DFT results

Task: estimate the DFT (PBEsol) result for InScY₂N₄ (Cmmm).
Answer: formation enthalpy -1.4 eV/atom